{"formula": "MoReS4", "sg": "P-6m2", "xc": "GGA-PBE", "remark": "doubtful: it includes the strain energy of another functional's geometry", "heat of formation [eV atom⁻¹]": -0.59}
{"formula": "tetragonal ZrPbO3", "sg": "P4mm", "xc": "r²SCAN", "heat of formation [eV atom⁻¹]": -2.75}